Task: estimate the HSE06 ΔSCF on r2SCAN+rVV10 geometries result for an N atom (bonded to 2 C, and to Si of the surface) of intact adsorbed pyridine on amorphous Si3N4 with 4.3 F and 4.3 NH per nm² (coverage 0.86 per nm²) (remark: its lab check passed, but had no case like this; one small patch, and a learned potential made the glass; the surface is metastable, as it has a lower form; less sure, as electrons probably drifted into a level that the hole pulls down).
Answer: core-level N 1s binding energy (from the vacuum level of the adsorbate-free surface, calibrated to one measured line) 405.86 eV and core-level N 1s binding-energy shift (relative to the substrate's own line) 2.95 eV

Q: What does HSE06 ΔSCF on r2SCAN+rVV10 geometries give for an N atom (in C4H13N2OSn; bonded to 2 C and Sn, and to Ga of the surface) of the adsorbed product of the step O-Sn(NMe2)3* + H2O → O-Sn(NMe2)2(OH)* + HNMe2 (earlier: Sn(NMe2)4 binds at O-H and loses NMe2 as HNMe2) on a-InGaZnO4 (6.9 OH/nm²) (coverage 0.86 per nm²) (remark: its lab check passed, but had no case like this; one small patch, and a learned potential made the glass; the surface is metastable, as it has a lower form; the product may have lower forms)?
A: The core-level N 1s binding energy (from the vacuum level of the adsorbate-free surface, calibrated to one measured line) is 403.40 eV.

Q: What does PBEsol ΔSCF on r2SCAN+rVV10 geometries give for an N atom (bonded to 2 C and Al; accepting an H bond from O; one of 3 alike) of intact adsorbed Al(NMe2)3 on (0001)-oriented α-Al2O3 with its surface hydroxylated to 15.3 bridging OH per nm² (coverage 0.73 per nm²) (remark: its lab check passed, but had no case like this)?
A: The core-level N 1s binding energy (from the vacuum level of the adsorbate-free surface, calibrated to one measured line) is 401.89 eV.

Task: estimate the RPBE ΔSCF on r2SCAN+rVV10 geometries result for a surface N atom (bonded to 2 H and 3 Ti; donating 2 H bonds to N; 0.2 Å above the adsorbate-free surface's top heavy atom) beside adsorbed atomic H on (111) face of TiN with NH filling all positions of the missing next nitrogen layer (coverage 1.08 per nm²) (remark: its lab check passed, but had no case like this; an idealized termination; the hole is probably overscreened in this small cell).
Answer: core-level N 1s binding energy (from the Fermi level, calibrated to one measured line) 398.26 eV and core-level N 1s binding-energy shift (relative to the substrate's own line) 1.04 eV